First-principles data

Formula, Symmetry, System, Theory, Result
InAlSe3, R3m, -, rev-vdW-DF2, electron effective mass 0.12 electron masses
Sc2Ti2GaGe, P4mm, superlattice period 1 + 1, DFT-PBEsol, theoretical band gap 0.0 eV
Ta2Zn3Pt3, Pmc2_1, superlattice period 2 + 2, r²SCAN+SOC, formation energy -0.3 eV per atom
CoNiInSb, Pmn2_1, -, PET-OMat-S (machine-learned potential), formation energy -0.1 eV per atom
B2SbP, Pmc2_1, -, DFT-HSE06, volume 14 Å³ per atom
MnNi2Pd2Cu3, P4mm, superlattice period 1 + 1, mBEEF, magnetic moment 0.6 μB per atom
ZrTiMn2Co2, Imm2, superlattice period 1 + 1, WC, theoretical band gap 0.0 eV
VMo2Si3C6, P3m1, -, OFR2, density of states within about 0.4 eV of the Fermi level 0.447 states/eV per atom